Calculated properties

| Compound | System | Functional | Remark | Hydrogen binding energy at ε_F = ε_VBM(Si), taking interstitial H at a depth of 8.5 Å in Si as the reference (positive when binding is favourable) [eV] | Energy gained on trapping H from an interstitial site 8.5 Å deep in the Si with E_F at Si midgap [eV] | Binding energy E_B in the n-type limit (E_F at the Si CBM, reference: H interstitial 8.5 Å into the Si, positive means bound) [eV] |
|---|---|---|---|---|---|---|
| near-interface N–H complex (N on the Si site) in Si₃N₄/Si(001) | 2.1 Å from interface 1 on the Si side | r²SCAN | one site in one model; includes a wider rearrangement of the stack; not checked against measurements | 1.82 | 2.50 | 2.52 |